{"formula": "Al2 Mn3 Sn1", "sg": "Cmmm", "xc": "r2SCAN meta-GGA", "remark": "doubtful", "formation enthalpy [eV atom⁻¹]": -0.14}
{"formula": "Pd1 Sb2 Sc1", "sg": "P4/nmm", "xc": "r2SCAN meta-GGA", "formation enthalpy [eV atom⁻¹]": -0.70}
{"formula": "Mg1 Pb1 Se2", "sg": "C2/m", "xc": "DFT (PBEsol)", "formation enthalpy [eV atom⁻¹]": -0.85}
{"formula": "Ag1 In1 Mg1 Te3", "sg": "Cm", "xc": "PET-MAD-S 1.6 (machine-learned potential)", "formation enthalpy [eV atom⁻¹]": -0.60}
{"formula": "Ca1 N3 Ru1", "sg": "Cmcm", "xc": "r2SCAN meta-GGA", "remark": "doubtful", "formation enthalpy [eV atom⁻¹]": -0.28}
{"formula": "ordered Sn₀.₃Ge₀.₇", "sg": "I4̄m2", "xc": "PET-OMat-S (machine-learned potential)", "formation enthalpy [eV atom⁻¹]": 0.06}
{"formula": "Mo1 Pt2 S4 Se2", "sg": "P6̄m2", "xc": "r2SCAN meta-GGA", "remark": "doubtful: it includes the strain energy of another functional's geometry", "formation enthalpy [eV atom⁻¹]": -0.11}
{"formula": "LiAg2", "sg": "Fd-3m", "xc": "OFR2", "formation enthalpy [eV atom⁻¹]": -0.05}
{"formula": "ordered Mg₀.₂₅Hg₀.₇₅S", "sg": "C2/m", "xc": "PET-OMAD-S (machine-learned potential)", "formation enthalpy [eV atom⁻¹]": -0.41}
{"formula": "Ni2 Pt1 Sn4", "sg": "R3̄m", "xc": "SevenNet-l3i5 (machine-learned potential)", "formation enthalpy [eV atom⁻¹]": -0.32}
{"formula": "Hf2 In1 Os1", "sg": "P4/mmm", "xc": "r2SCAN meta-GGA", "formation enthalpy [eV atom⁻¹]": -0.43}
{"formula": "Ga1 In1 O3", "sg": "Cmcm", "xc": "r2SCAN meta-GGA", "remark": "doubtful: it includes the strain energy of another functional's geometry", "formation enthalpy [eV atom⁻¹]": -1.85}
{"formula": "Se4 V1 Zr1", "sg": "P2/m", "xc": "OFR2", "remark": "doubtful: it includes the strain energy of another functional's geometry", "formation enthalpy [eV atom⁻¹]": -1.07}
{"formula": "Hg4SSe3", "sg": "Pmm2", "xc": "DFT-LDA", "remark": "doubtful: it includes the strain energy of another functional's geometry", "formation enthalpy [eV atom⁻¹]": -0.20}
{"formula": "CaLaLiIn", "sg": "P-43m", "xc": "r2SCAN meta-GGA", "formation enthalpy [eV atom⁻¹]": -0.37}
{"formula": "AgH₄C₂N₃O₂", "sg": "P2₁/c", "xc": "HSE06+D3(BJ)", "remark": "doubtful: it includes the strain energy of another functional's geometry", "formation enthalpy [eV atom⁻¹]": -0.41}
{"formula": "Cd2 P2 Yb1", "sg": "P3̄m1", "xc": "mBEEF", "formation enthalpy [eV atom⁻¹]": -0.69}
{"formula": "ordered Ca₂Sn₀.₇₅Ge₀.₂₅P₂", "sg": "P1", "xc": "PET-OMat-S (machine-learned potential)", "formation enthalpy [eV atom⁻¹]": -0.84}
{"formula": "EuHg", "sg": "Pm-3m", "case": "started as Pnma", "xc": "HSE06 hybrid DFT", "remark": "doubtful: it includes the strain energy of another functional's geometry", "formation enthalpy [eV atom⁻¹]": -0.53}
{"formula": "Cu2 Ga3 Ti3", "sg": "P6̄2m", "xc": "HSE06 hybrid DFT", "remark": "doubtful: it includes the strain energy of another functional's geometry", "formation enthalpy [eV atom⁻¹]": -0.29}
{"formula": "Ag2 Mg1 Se4 Sn1", "sg": "I4̄2m", "xc": "PET-OMAD-S (machine-learned potential)", "formation enthalpy [eV atom⁻¹]": -0.44}
{"formula": "Mg1 Sn1", "sg": "Pm3̄m", "xc": "DFT (PBEsol)", "formation enthalpy [eV atom⁻¹]": -0.13}
{"formula": "wolframite-type GaTaO₄", "sg": "P2/c", "xc": "MACE-MPA-0+D3(BJ) (machine-learned potential)", "formation enthalpy [eV atom⁻¹]": -2.65}
{"formula": "Pt2PbSn", "sg": "Fdd2", "xc": "DFT (PBEsol)", "formation enthalpy [eV atom⁻¹]": -0.40}
{"formula": "Al5 Fe1 Ni4", "sg": "P4/mmm", "xc": "r2SCAN meta-GGA", "formation enthalpy [eV atom⁻¹]": -0.59}
{"formula": "Ga1 Ni3 Pt2", "sg": "Cmmm", "xc": "DFT (PBEsol)", "formation enthalpy [eV atom⁻¹]": -0.30}
{"formula": "F6 Mo1 Na1", "sg": "Fm3̄m", "xc": "r2SCAN meta-GGA", "formation enthalpy [eV atom⁻¹]": -2.83}
{"formula": "Nb1 Se6 W2", "sg": "Cm", "xc": "HSE06 hybrid DFT", "remark": "doubtful: it includes the strain energy of another functional's geometry", "formation enthalpy [eV atom⁻¹]": -0.73}
{"formula": "Ca1 H6 Os1 Sr1", "sg": "F4̄3m", "xc": "MACE-MPA-0 (machine-learned potential)", "formation enthalpy [eV atom⁻¹]": -0.63}
{"formula": "ordered Al₀.₂₅In₀.₇₅Se", "sg": "P1", "case": "ordering with P1 symmetry, 50% of pairs unlike", "xc": "PET-MAD-S 1.6+D3(BJ) (machine-learned potential)", "formation enthalpy [eV atom⁻¹]": -0.71}
{"formula": "Ag2 As1 Bi1 Se4", "sg": "Imma", "xc": "SevenNet-l3i5 (machine-learned potential)", "formation enthalpy [eV atom⁻¹]": -0.16}
{"formula": "Ir3RuO8", "sg": "Immm", "xc": "r2SCAN meta-GGA", "formation enthalpy [eV atom⁻¹]": -1.02}